Computed values

Crystal  Space group  Case  Functional  Remark  Highest phonon wavenumber at q = 0 (without LO–TO splitting) [cm⁻¹]
Mg$_{5}$Zr$_{3}$  No. 139  -  PET-OMAD-S (machine-learned potential)  without LO-TO splitting  279
InHHfF$_{6}$  No. 1  -  HSE06  without LO-TO splitting  1700
antiperovskite Ba3SnO  Pm-3m  -  PBEsol  without LO-TO splitting  163
B$_{2}$PAs  No. 115  ε$_{biax}$ = +0.75% in the (100) plane  r2SCAN  without LO-TO splitting  756
ordered InAs$_{0.25}$Sb$_{0.75}$  No. 25  ε$_{biax}$ = +2% in the (001) plane  PBEsol  doubtful: differences from other cells or methods may come from unequal k-meshes, smearings or other settings; without LO-TO splitting  196
Y$_{3}$AlSb$_{4}$  No. 160  -  r2SCAN  without LO-TO splitting  298
BaCaMg  No. 129  -  PBEsol  without LO-TO splitting  187
FeRhPt$_{4}$  No. 38  -  PBEsol  without LO-TO splitting  207
CrB-type YSi  Cmcm  -4.5% uniaxial strain along [010]  HSE06  without LO-TO splitting  377
In$_{3}$Al$_{4}$P$_{3}$As$_{4}$  No. 160  -  PET-OMAD-S (machine-learned potential)  without LO-TO splitting  430
ordered In$_{0.25}$Ga$_{0.75}$As$_{0.25}$Sb$_{0.75}$  No. 156  -  PBEsol  without LO-TO splitting  241
Hg2ZnTe3  Imm2  -  r2SCAN  without LO-TO splitting  170